At the r2SCAN on HSE06 geometries level, the Hf–Ca complex (Hf_Al–Ca_Al) in corundum (Al2O3) (+2 charge state, S = 1, near-C1 symmetry) shows a total aluminum spin population of -0.03 electrons, a total calcium spin population of 0.03 electrons, a total hafnium spin population of 0.00 electrons and a total oxygen spin population of 2.00 electrons.
According to r2SCAN on HSE06 geometries, a Mn substitutional on Al in w-AlN (defect charge 0, total spin 2, approximate point group C3v) has a total aluminum spin population of 0.12 electrons, a total manganese spin population of 3.66 electrons and a total nitrogen spin population of 0.22 electrons.
According to DD-PBE0 on HSE06 geometries, Al on Ga's site next to Ti on Ga's site in β-Ga2O3 [C2/m] (charge 0, spin 1/2, on the Ga site with 6 O at a mean 2.00 Å and the Ga site with 6 O at a mean 2.00 Å, about C1 symmetry) has a total aluminum spin population of 0.00 electrons, a total gallium spin population of 0.01 electrons, a total oxygen spin population of 0.08 electrons and a total titanium spin population of 0.91 electrons.
According to HSE, the Nb–Al complex (Nb_Hf–Al_Hf) in m-HfO2 (-1 charge state, S = 1/2, symmetry close to C1) has a total aluminum spin population of 0.00 electrons, a total hafnium spin population of 0.04 electrons, a total niobium spin population of 0.76 electrons and a total oxygen spin population of 0.20 electrons.